revPBE predicts that the cubic Mn(111) surface [Fm-3m] (slab thickness = 18.2 Å) (remark: doubtful) has a DOS near EF (about ±0.2 eV) of 1.357 states/eV per atom.